| crystal | space group | functional | remark | result |
|---|---|---|---|---|
| Hf$_{3}$TiGe$_{7}$TcF$_{32}$ | #8 | r²SCAN+rVV10 | the magnetic order is undecided | largest atomic moment 3.56 μB |
| rorisite (CaClF) | P4/nmm | r²SCAN | - | bulk modulus 56 GPa |
| Ba$_{2}$Sr$_{2}$Ni$_{8}$V$_{7}$MoO$_{32}$ | #1 | r²SCAN+U | - | calculated least direct gap 1.63 eV; calculated band gap with spin-orbit coupling 1.62 eV |
| Ir3Si | I4/mcm | r²SCAN | - | volume 13.7 Å³ per atom |